First-principles data

Formula; System; Method; Remark; log10 of the reaction rate per free site in s⁻¹ from the gas phase at 1 Torr and 25 °C; log10 of the reaction rate per free site in s⁻¹ from the gas phase at 1 Torr and 250 °C; log10 of the reaction rate per free site in s⁻¹ from the gas phase at 1 Torr and 600 °C; log10 of the rate constant in s⁻¹ for passage from the adsorbed state through the TS at 25 °C; log10 of the rate constant in s⁻¹ for passage from the adsorbed state through the TS at 250 °C
α-quartz SiO2(0001) at a coverage of 9.7 F nm⁻²; "etch step (*O)SiF3 + CF4(g) → *OCF3 + SiF4(g) (CF4 breaking the last Si-O back bond; once the site has reacted with 1 HF), 1.44 nm² slab model"; transition-state theory on r²SCAN+rVV10; this method missed its lab check on barriers; -66.5; -37.7; -22.2; -59.8; -29.9